Simulation summary

rev-vdW-DF2//r2SCAN+rVV10 predicts that the reaction RuO4 → RuO3* + O* at a full inhibitor layer of 1-hexyne (bound by BuCCH → C6H9* + ½ H2; 5.6 per nm²), less one molecule per cell, on bare TiN(100) slab (1.78 nm² supercell) (remark: not checked against measurements; a surface atom is drawn up, over an unknown barrier; its electronic state is in doubt; the inhibitors move aside, over an unknown barrier; the top may be a constrained point on the way into the layer; the top of the way in, as none of the reaction's own was located) has an apparent barrier (transition state vs. separated reactants) of -0.47 eV and a transition-state destabilization by the inhibitor (positive if raised), inhibited minus uninhibited surface at their respective best sites of 5.15 eV.
r2SCAN+rVV10 predicts that an inhibitor layer of CF3C2H4SH (bound by CF3C2H4SH + OH* → C3H4SF3* + H2O) on amorphous HfO2 with 6.7×10¹⁴ OH/cm² (surface cell area 1.19 nm², 0.8 molecules nm⁻²) (remark: one patch of a glass that a learned potential made) has a mean sulfur-hafnium bond length to the surface of 2.71 Å, an average total Bader charge of the largest chemisorbed fragment of a molecule of -0.67 e and a change in surface dipole moment per simulation cell from the uninhibited surface (positive when its positive end faces outward) of -0.18 e Å.
transition-state theory on r2SCAN+rVV10 gives the reaction O-H* + AlH3(NMe3) → O-AlH2(NMe3)* + H2 (AlH3(NMe3) = trihydrido(trimethylamine)aluminium) at a full inhibitor layer of (dimethylamino)trimethylsilane (bound by SiMe3(NMe2) + H* → SiC3H9* + C2H7N; 2.8 per nm²) on amorphous SiO2 with 4.1 OH per nm² (1.45 nm² cell, gas at 10 Pa) (remark: not checked against measurements; one patch of a glass that a learned potential made; the slab has a lower form; with estimated vibrations) a log10 of the net rate per site in s⁻¹ at 150 °C, ignoring competing reactions of -9.6, a log10 of the net rate per site in s⁻¹ at 250 °C, ignoring competing reactions of -8.0 and a log10 of the net rate per site in s⁻¹ at 350 °C, ignoring competing reactions of -6.8.